Computed values

formula, symmetry, system, theory, remark, total magnetic moment per cell [μ_B], maximum local spin moment [μ_B]
normal spinel Al₂MgO₄, -, "neutral magnesium vacancy, supercell size: 28 atoms", DFT (PBE), -, 2, 0.381
O₁₀SbTa₃, Pm, "tungsten at the tantalum position (site 3 of 3), on 1 of 6 sublattice sites", DFT (PBEsol), doubtful, 0.334, 0.064
BiCl₂CuS, Cmcm, "neutral bismuth self-interstitial, supercell size: 30 atoms", r2SCAN+rVV10, doubtful, 0.276, 0.110
LaO₈Ta₂Y, C2, "neutral tantalum vacancy (site 2 of 2), supercell size: 24 atoms", DFT (PBEsol), -, 1, 0.340